Calculated properties

| compound | symmetry | method | remark | result |
|---|---|---|---|---|
| pyrochlore Lu2V2O7 | Fd-3m | r2SCAN+U | - | Young's modulus 263 GPa |
| In3 K3 Rh9 Sn8 | R-3m | r2SCAN+rVV10 | the magnetic order is undecided | largest atomic moment 0.24 μB; magnetisation 0.02 T; size of the spin polarisation at Fermi level 20 %; lead of parallel spins over the best other order 1 meV per magnetic atom |